Computed values

At the PET-OMAD-S (machine-learned potential) level, Pb$_{6}$S$_{3}$SeTe$_{2}$ (C2/m, no. 12) (uniaxial ε_[100] = +1.6%, ε$_{⊥}$ = 0) shows an energy relative to the unstrained cell of 1.450 meV/atom and a uniaxial stress, positive in tension of 1.010 GPa.
According to MACE-MPA-0 (machine-learned potential), Ca$_{2}$AgBiO$_{4}$ (Pmc2$_{1}$, no. 26) (remark: without LO-TO splitting) has a highest zone-center phonon frequency of 496 cm⁻¹.
At the PBE level, TiWAl$_{2}$Co$_{2}$ (P$\bar{4}$m2, no. 115) shows a density of 8.308 g/cm³, a mean distance to the nearest neighbour of 2.490 Å, a lattice constant a of 4.879 Å and a lattice constant c of 6.777 Å.
At the PBEsol level, wurtzite SiC (wurtzite starting geometry) shows an energy relative to the C2 structure of -662.7 meV/atom.
At the PBE level, Zn2SSe (P-4m2) (remark: doubtful: it includes the strain energy of another functional's geometry) shows a formation energy of -0.75 eV per atom.
According to r2SCAN+D3(BJ), TaHfS₃Te (P3m1) (under 0.5 GPa) has a volume of 22.5 Å³ per atom.
According to PBEsol, Ga$_{2}$Se$_{3}$ (R$\bar{3}$c, no. 167) (pressurized to 0.5 GPa) has a change in volume of -0.650 %.
At the PET-OMAD-S (machine-learned potential) level, ZrTiSi4 (F222) (+0.8% biaxial strain in the (001) plane) shows a volume of 15.3 Å³ per atom.
According to optB88-vdW, Cd$_{5}$SeTe$_{4}$ (R3m, no. 160) ((0001) plane strained biaxially by -3.6%, remaining dimensions unchanged) has a mean electron effective mass of 0.06 electron masses.
At the PBE level, Nb$_{2}$MoRu$_{9}$ (P4/mmm, no. 123) (pressurized to 2 GPa) shows a density of states within about 0.4 eV of the Fermi level of 1.052 states/eV per atom.
According to MACE-MPA-0 (machine-learned potential), Cd$_{6}$TeS$_{3}$Se$_{2}$ (Cm, no. 8) ((001)-plane biaxial strain: -0.5%) has a volume of 29.0 Å³ per atom.
According to PBE, Ta$_{3}$SbSe$_{10}$ (P4mm, no. 99) has a density of states within about 0.4 eV of the Fermi level of 0.382 states/eV per atom.
At the rev-vdW-DF2 level, Al3B5N8 (Amm2) (at 6 GPa) shows a calculated smallest direct gap of 2.620 eV.
According to LDA, Ba2BiTaO6 (R-3) (-1% biaxial strain in the (0001) plane) has a volume of 15.1 Å³ per atom.
At the PET-OMAD-S (machine-learned potential) level, Si$_{2}$CGe (P$\bar{4}$m2, no. 115) (remark: without LO-TO splitting) shows a highest zone-center phonon frequency of 639 cm⁻¹.
At the r2SCAN level, LiCu$_{7}$O$_{4}$ (C2/m, no. 12) shows a formation energy of -0.66 eV per atom.
According to PET-OMAD-S (machine-learned potential), Hg$_{5}$Se$_{4}$Te (Imm2, no. 44) has a lowest optical phonon at the zone centre (negative if imaginary) of 13.62 cm⁻¹.
At the r2SCAN level, Sn$_{5}$Si$_{3}$ (P$\bar{4}$3m, no. 215) shows a Vickers hardness (empirical estimate) of 5.471 GPa, a longitudinal speed of sound in a polycrystal of 4.663 km/s, a transverse speed of sound in a polycrystal of 2.738 km/s and an elastic Debye temperature of 293.8 K.
At the MS2 level, Lu$_{3}$NbO$_{7}$ (Cmmm, no. 65) (remark: doubtful: it includes the strain energy of another functional's geometry) shows a formation energy of -3.29 eV per atom.
At the PET-OMat-S (machine-learned potential) level, BAlP2 (P-4m2) (remark: without LO-TO splitting) shows a highest zone-center phonon frequency of 670 cm⁻¹.
At the LDA level, LiZnSb (P63mc) (-2.4% uniaxial strain along [010]) shows a lattice constant a of 4.263 Å, a lattice constant c of 7.022 Å, a density of 5.733 g/cm³, a mean distance to the nearest neighbour of 2.645 Å, a shortest distance from Sb to its first shell of neighbours of 2.603 Å and a longest distance from Sb to its first shell of neighbours of 3.211 Å. In experiments on unstrained LiZnSb (GaGeLi type, P63mc), a = 4.431, c = 7.157 Å (diffractometer) and the density is 5.222 g/cm³.
According to B3LYP, In$_{3}$PSb$_{2}$ (I$\bar{4}$m2, no. 119) ((001)-plane biaxial strain: +0.5%) has a calculated band gap of 0.33 eV.
At the SevenNet-0 (machine-learned potential) level, Ga$_{3}$Al$_{2}$P$_{5}$ (Cm, no. 8) (-3% strain applied along the [100] axis) shows a volume of 20.6 Å³ per atom.
At the PBE level, GaAlN$_{2}$ (R3m, no. 160) shows a calculated band gap of 0.70 eV.